Simulation summary

Calculations on AuZn (space group No. 51) (using the AuAg cell parameters) with DFT (PBEsol) yield a mean NN distance of 2.813 Å and an average nearest-neighbor distance at the 12-coordinate Zn site of 2.881 Å.